First-principles data

We ran LAK on r2SCAN geometries on an O atom (bonded to 2 In and 1 Zn; 3.27 Å from the defect) at an O vacancy (charge 0; the missing O was bonded to 1 In, 1 Ga and 2 Zn; nearest metals Zn at 1.6 Å, Zn at 1.7 Å, In at 2.1 Å, Ga at 2.9 Å and Ga at 3.7 Å) in a-In–Ga–Zn–O with cation ratio In:Ga:Zn = 1:1:2 (remark: such values missed their lab check; a learned potential made the glass; includes a lasting rearrangement of the glass) and found that its quadrupole coupling C_Q of ¹⁷O is 6.27 MHz. We ran rev-vdW-DF2 on the reaction SiCl2OC(CH3)(CHC(CH3)(O))* → SiClOC(CH3)(CHC(CH3)(O))* + Cl* on Si-terminated CoSi2(111) (remark: this method missed its lab check) and found that its activation barrier from the adsorbed reactant is 0.18 eV. When the reaction Ru(Cp)* → Ru(cyclo[CCHCHCHCH])* + H* on Ru(0001) precovered with 3.9 CN per nm² (1.02 nm² cell) is calculated with harmonic transition-state theory on r2SCAN+rVV10//rev-vdW-DF2 (remark: the same calculation in rev-vdW-DF2 missed its lab check on clean surfaces' barriers), the log10 of the forward rate constant in s⁻¹ (200 °C) is 3.8, the log10 of the forward rate constant in s⁻¹ (300 °C) is 5.4, the log10 of the forward rate constant in s⁻¹ (400 °C) is 6.6 and the log10 of the backward rate constant in s⁻¹ (300 °C, per site at unit coverages) is 5.7. We ran r²SCAN on wz-AlN with a cation-site Lu concentration of 8.33% ((0001) film at -3% biaxial strain, one quasi-random Al44Lu4N48 cell, single domain) (remark: the same calculation in r2SCAN+rVV10 missed its lab check) and found that its piezoelectric constant d33,f of a clamped film (along its normal) is 2.54 pm/V. When the reaction HfCl4 → HfCl2* + Cl* + Cl* (in which further bonds part too) on clean Ta(110) (1.23 nm² cell) is calculated with r2SCAN+rVV10 (remark: not checked against measurements; other bonds change too), the reaction energy (from the separated reactants to the adsorbed products, with the surface annealed) is -3.80 eV. When a pair of neutral N and Sc atoms in vacuum (lowest electronic state found) is calculated with scalar-relativistic r2SCAN, the energy of the next electron configuration found above the lowest (0.1 Å apart) is 0.16 eV, the energy of the next electron configuration found above the lowest (0.125 Å apart) is 0.33 eV, the energy of the next electron configuration found above the lowest (0.15 Å apart) is 0.81 eV, the energy of the next electron configuration found above the lowest (0.2 Å apart) is 1 eV, the energy of the next electron configuration found above the lowest (0.4 Å apart) is 0.95 eV and the energy of the next electron configuration found above the lowest (0.45 Å apart) is 0.83 eV. When a C atom (in C5H5; bonded to H and 2 C) of the adsorbed product of the step RuCp2 → Ru(C5H5)* + C5H5* on clean Cu(111) (coverage 1.14 per nm²) is calculated with r2SCAN+rVV10 (remark: the product may have lower forms), the bond length C-H is 1.09 Å, the bond length C-C is 1.42 Å and the height above the adsorbate-free surface's top heavy atom is 2.2 Å. We ran ωB97M-V//ωB97X-D3(BJ) on gas-phase ligand exchange between SiCl4 and BH3 to form SiHCl3 and BH2Cl (remark: not checked against measurements) and found that its reaction enthalpy at 298 K is -10.7 kJ/mol, its Gibbs energy of reaction at 100 °C and 1 bar is -21.6 kJ/mol, its Gibbs energy of reaction at 200 °C and 1 bar is -24.3 kJ/mol, its Gibbs energy of reaction at 300 °C and 1 bar is -27.0 kJ/mol and its Gibbs energy of reaction at 400 °C and 1 bar is -29.6 kJ/mol. We ran ωB97M(2)//PBE0-D3(BJ) on the gas-phase reaction HfF4 + NH3 → HfF3(NH2) + HF (remark: not checked against measurements) and found that its reaction enthalpy at 298 K is 104.1 kJ/mol. When a Zn atom (bonded to 4 O at 1.94 to 2.02 Å) in amorphous In-Ga-Zn oxide (In:Ga:Zn = 3:1:2) (defect-free, quenched sample 5) is calculated with HSE06 on r2SCAN geometries (remark: such values missed their lab check; a learned potential made the glass), the quadrupole coupling C_Q of ⁶⁷Zn is 24.6 MHz. We ran HSE06 on the arsenic dangling bond backed by two gallium atoms in the vicinity of the interface of Al2O3 with arsenic-terminated GaAs(001) (0.7 Å into the GaAs from interface 1, the upper As-terminated (001) face of GaAs against Al2O3) (remark: one site in one model; a metastable level; this method failed its lab check on Si and SiC) and found that its transition level above valence band of amorphous Al2O3 (0/-1) is 4.65 eV and its transition level below conduction band of amorphous Al2O3 (0/-1) is 0.79 eV. We ran r2SCAN+rVV10 on a free-standing Hf0.5Zr0.5O2 slab (parent phase: tetragonal P42/nmc, orientation: (101), cation layers: 6) (indexed on a 3.6 × 3.6 × 5.2 Å cell, Hf and Zr in alternate planes, with 2 H2O taken up on each face per 45 Å² cell) (remark: not checked against measurements; sensitive to the arrangement of H) and found that its mean bond length of OH bound to 2 cations (at the face with the higher vacuum level) is 2.16 Å, its mean Bader charge of OH bound to 2 cations (at the face with the higher vacuum level) is -0.68 e, its mean bond length of OH bound to 3 cations (at the face with the higher vacuum level) is 2.33 Å and its mean Bader charge of OH bound to 3 cations (at the face with the higher vacuum level) is -0.69 e.